DFT results

Q: What does DFT (PBE) give for TiSnPb2O6 (space group P4/mmm) (at 4 GPa) (remark: doubtful)?
A: The me* is 0.69 m_0.

Q: What does PW91 give for ScIn2N3 (space group P3m1)?
A: The me* is 0.14 m_0.